Computed values

Task: estimate the DFT (PBEsol) result for a (100)-oriented surface of LiMnPO4 (No. 82) (9.7 Å thick film).
Answer: electron affinity 3.86 eV

Q: What does rigid-ion Morse (force field) give for ordered Mg0.5Zn0.5O (No. 65)?
A: The volume is 12.4 Å³/atom.

Q: What does DFT (PBEsol) give for Ga substituting for Ge (next to 3 Ag and 6 Sc) in ScAgGe (P-62m) (1 in 9)?
A: The density of states within about 0.4 eV of the Fermi level is 0.283 states/eV per atom.

As measured, AlN (P63mc) has an ionisation energy of 9.5 eV (air-exposed epitaxial film, unchanged after sputter and anneal, synchrotron ARUPS).
Q: What does DFT (PBEsol) give for the (10-10) surface of wurtzite AlN (P63mc) (13.5 Å film)?
A: The ionization potential is 5.71 eV.

Task: estimate the HSE06@PBE result for a sheet of ordered Sn0.5Ge0.5Se (No. 26) (number of layers: 1).
Answer: calculated band gap 1.55 eV

Task: estimate the r2SCAN meta-GGA result for Mn2CoPtNi12 (I4/mmm).
Answer: volume 11.3 Å³/atom

Task: estimate the DFT (PBE) result for a (10-10)-oriented surface of CoSe (No. 194) (12.3 Å thick film).
Answer: work function 4.66 eV

Q: What does DFT (PBE) give for a (001)-oriented surface of Cd (No. 225) (9.0 Å thick film) (remark: doubtful)?
A: The density of states within about 0.2 eV of the Fermi level is 0.377 states/eV per atom.

Task: estimate the DFT (PBEsol) result for a (11-20)-oriented surface of ordered In0.5Ga0.5N (No. 166) (4.7 Å thick film).
Answer: work function 4.76 eV

Q: What does SevenNet-l3i5 (machine-learned potential) give for Li2HfF6 (No. 162)?
A: The formation energy is -3.52 eV/atom.

Task: estimate the r2SCAN meta-GGA result for Cr substituting for vanadium in TiVSi4 (No. 11) (1-in-4 replacement).
Answer: density of states within about 0.4 eV of the Fermi level 0.423 states/eV per atom

Q: What does DFT (PBEsol) give for a neutral O vacancy (site 4 of 4) in MgZn5O6 (No. 146) (24-atom supercell, elemental reference states)?
A: The formation energy is 4.33 eV.

Q: What does DFT (PBEsol) give for the (010) surface of Al3PAs2 (Cc) (17.9 Å film)?
A: The ionization potential is 5.43 eV.

Q: What does DFT (PBE) give for a (11-20)-oriented surface of Ti2Sn (No. 194) (9.4 Å thick film)?
A: The density of states within about 0.2 eV of the Fermi level is 0.947 states/eV per atom.

Task: estimate the LDA (VWN) result for a (111) film of Co (about 14 Å thick, with platinum in place of the outermost cobalt).
Answer: density of states within about 0.2 eV of the Fermi level 1.093 states/eV per atom, spin polarisation near the Fermi level -67.48 % and largest spin moment on one atom 1.807 μB

Task: estimate the DFT-LDA result for a (001)-oriented surface of Ta2VC3 (No. 71) (4.6 Å thick film).
Answer: mean distance to the nearest neighbour 2.103 Å, distance between the film's outermost nuclei 2.980 Å and shortest distance between two atoms 2.071 Å